[PBEsol] B_1 on Cu(111) (remark: not checked against measurements): adsorption energy from the free atom (negative if bound) = -4.613 eV
[RPBE] a single Cu adatom on Mo(110) with Cu in a quarter of its top layer (remark: the same calculation in r2SCAN+rVV10 missed its lab check on metal adatoms; the added element's arrangement is assumed): adsorption energy from the free atom (negative if bound) = -2.921 eV
[RPBE] a single W adatom on one layer of pseudomorphic Ir on Ru(0001) (remark: the same calculation in r2SCAN+rVV10 missed its lab check on metal adatoms; the added element's arrangement is assumed): adsorption energy from the free atom (negative if bound) = -6.116 eV
[r2SCAN+rVV10] single Cu adatom on one pseudomorphic layer of Pd grown on W(110) (remark: this method missed its lab check on metal adatoms; the added element's arrangement is assumed): adsorption energy from the free atom (negative if bound) = -3.188 eV